Within r²SCAN, In2Pu (No. 65) (+2.25% isotropic strain within the (100) plane) (remark: not the ground state; doubtful: it relaxed to a cell whose proportions differ from the given one's by over 8%) is found to have a volume of 26.6 Å³/atom.